PET-OMAD-S (machine-learned potential) gives BN (Fm3̄m) (remark: doubtful: it includes the strain energy of another functional's geometry) a structural energy difference relative to the P63/mmc form of 1646 meV/atom.